Calculated properties

SCAN run on AlIn2GaP4 (space group Pm, No. 6) finished: energy of mixing ΔE_mix (reference states: In3GaP4 and Al3GaP4, both in space group Pm) = -1.910 meV per atom